Task: estimate the r2SCAN result for Al5MnY [No. 123].
Answer: average Bader volume of Y 15.4 Å^3, average Bader volume of Mn 23.9 Å^3 and average Bader volume of Al 17.6 Å^3

Task: estimate the r2SCAN+U result for MnO5V2 [No. 63].
Answer: average Bader volume of Mn 9.8 Å^3, average Bader volume of V 7.3 Å^3 and average Bader volume of O 13.4 Å^3